Computed values

compound	space group	case	functional	remark	result
gaseous NbFCl	-	name: chlorofluoroniobium	ωB97M-V//ωB97X-D3(BJ)	not checked against measurements	ionization energy without geometry relaxation 8.11 eV; adiabatic IE 7.97 eV; EA_v 1.18 eV
monoclinic hafnium oxide	P21/c	copper incorporated on the hafnium sublattice, charge -2, spin 1/2, about C1 symmetry, nucleus: Cu with 4 O at 1.91 to 2.11 Å, part of the defect and with the most spin	PBEsol on HSE06 geometries	transition-metal guests' couplings missed their lab check; much of the isotropic part may be the PAW potential's error; the orbital term is left out, and may be large	⁶³Cu isotropic hyperfine constant -225 MHz
CF2 adsorbed on bare α-Al2O3(0001)	-	coverage 0.73 per nm², intact	HSE06-D3//r2SCAN+rVV10	not checked against measurements; at best metastable, as a reacted form is lower in r2SCAN+rVV10	E_slab+ads − E_slab − E_ads,free -1.24 eV
substitutional Ge_(1−x)Si_x (Fd-3m, x = 3.12%, [Si] = 1.4×10²¹ cm⁻³)	-	periodic array of neutral dopants, at the undoped r2SCAN lattice, no spin-orbit coupling, conduction band edge taken at L	TASK on r2SCAN geometries	not checked against measurements	height of the zone-center valley above the bottom of the conduction band in the pure host -0.077 eV; doping-induced shift of the Γ valley relative to the conduction band edge 0.049 eV; E_c(0.81 ΓX) − E_CBM in the undoped host 0.439 eV; Δ-valley shift with respect to the CB edge due to doping (valley at 0.81 of Γ→X) -0.037 eV